Task: estimate the HSE06 result for a defect pair of a Mg-for-Al substitution and a C-for-N substitution (Mg_Al–C_N) in wurtzite aluminium nitride (P6₃mc) (charge 0, spin 1, about Cs symmetry, nucleus: N with 4 Al at 1.87 to 1.92 Å, 3.11 Å from the atom with the most spin, mean of 2 alike) (remark: the ground state is unsure).
Answer: integrated p spin density inside the atomic PAW sphere 0.045 electrons

Q: What does LAK ΔSCF on r2SCAN geometries give for an In atom (with a share of the trapped electrons; neighbours O at 2.11, 2.23, 2.27 and 2.30 Å; nearest metal In at 2.82 Å; 4.13 Å from the defect) at interstitial H (charge -1; as a hydroxyl; nearest metals Ga at 2.5 Å, Ga at 2.6 Å, In at 2.7 Å, In at 3.2 Å and Ga at 3.2 Å) in amorphous In-Ga oxide (In:Ga = 1:2) (remark: not checked against measurements; a learned potential made the glass; metals trap two of the electrons, and in HSE06 such forms are almost never as stable as charge +1; without the cell's charged background, about 0.2 eV higher per unit of positive charge)?
A: The In 3d core-level binding energy shift relative to the In average in the defect-free film is -0.38 eV.

Task: estimate the rev-vdW-DF2 result for CH₂CCC on Co/Si-terminated CoSi₂(110) (remark: this method missed its lab check).
Answer: formation energy (reference species: CH₄(g), H₂(g)) 5.47 eV

Task: estimate the PBEsol result for an individual lead atom adsorbed on Si(111) whose outermost atoms are each terminated by one hydrogen atom (remark: the same calculation in r2SCAN+rVV10 missed its lab check on metal adatoms; it has partly or wholly broken a bond of the surface).
Answer: energy of adsorption from the free atom (negative for stable adsorption) -1.520 eV

Q: What does r2SCAN on HSE06 geometries give for a defect pair of a H interstitial and a N-for-O substitution (Hᵢ–N_O) in theta-aluminum(III) oxide (charge +1, spin 1/2, on the O site with 3 Al at a mean 1.79 Å, about C1 symmetry, nucleus: O with 3 Al at 1.75 to 1.89 Å, 2.6 Å from the atom with the most spin) (remark: this charge is never the stable one)?
A: The oxygen-17 quadrupole coupling constant (QCC) is 2.93 MHz and the net unpaired spin inside the atomic Voronoi polyhedron is 0.062 electrons.

Q: What does PBE0-D3(BJ)//ωB97X-D3(BJ) give for the gas-phase dissociative electron attachment e⁻ + InCl2(iPr-amd) → InCl2⁻ + iPr-amd (iPr-amd: N,N'-diisopropylacetamidinato) (remark: not checked against measurements)?
A: The thermochemical threshold at 0 K is 0.31 eV.

Q: What does harmonic transition-state theory on r2SCAN+rVV10//rev-vdW-DF2 give for the reaction (Cp)* → CHCHCHCHCH* on Al-terminated Ni2Al3(10-11) (remark: the same calculation in rev-vdW-DF2 missed its lab check on barriers)?
A: The log10(k_f/s⁻¹) at 200 °C is -3.1, the log10(k_f/s⁻¹) at 300 °C is -0.2, the log10(k_f/s⁻¹) at 400 °C is 1.8 and the log10 k_r (s⁻¹) for the reverse reaction at 300 °C is 0.1.

Task: estimate the HISS result for a defect pair of a missing Ge atom and a P-for-Si substitution (V_Ge–P_Si) in zinc blende Si₀.₅Ge₀.₅ (chemically ordered alloy, total spin moment of 0 μ_B in the -1 charge state and 1 μ_B in the -2 charge state) (remark: the same atoms are lower as another defect; a lower electronic state was found; such barriers missed their lab check, and real ones can be far lower).
Answer: classical e⁻ capture barrier (CCD curve crossing, q_initial = -1) 0.01 eV, Marcus electron-capture barrier, q = -1 0.01 eV and ΔE_b for h⁺ capture (Marcus), initial charge state -2 1.32 eV